Calculated properties

K4ZnAsP [R3m] by revTPSS -> energy of mixing ΔE_mix (reference states: K₄ZnP₂ and K₄ZnAs₂, both in space group R3̄m) 0.703 meV atom⁻¹